We ran PBEsol on v<sub>Cl</sub>[0] in a sheet of AlClO (24-atom cell) and found that its net spin magnetisation per cell is 1 μB and its largest local spin magnetic moment μ<sub>spin</sub> is 0.136 μB. We ran HSE06 on P<sub>Sb</sub> in Au<sub>3</sub>Lu<sub>3</sub>Sb<sub>4</sub> in I-43d, cubic (1 in 16) and found that its calculated max. energy gap near E<sub>F</sub> is 1.016 eV and its calculated energy gap between occupied and unoccupied states is 1.016 eV. We ran HSE06 on the (100) surface of Hf<sub>2</sub>Ni<sub>2</sub>Zn<sub>3</sub> in C2/m, monoclinic (4.1 Å film) (remark: doubtful: it includes the strain energy of another functional's geometry) and found that its γ<sub>surf</sub> is 1.9 J m-2. When As<sub>S</sub> in AuLaSTe in Pbcm, orthorhombic (1 in 8) is calculated with r2SCAN, the calculated max. energy gap near E<sub>F</sub> is 0.773 eV and the calculated energy gap between occupied and unoccupied states is 0.000 eV.